Computed values

Calculations on orthorhombic Pb2InLiO6 (space group Pmm2) with MACE-MPA-0 (machine-learned potential) yield a min. optical phonon freq. at Γ (imag. as negative) of -62.54 cm⁻¹.
Calculations on rhombohedral Nb2Si3C3Sn2 (space group R3m) with r²SCAN yield a density of states N(E) averaged over approximately EF ± 0.2 eV of 0.552 states/eV per atom.